First-principles data

In3PAs2 (space group I-4m2); LAK; electron band mass: 0.04 m_0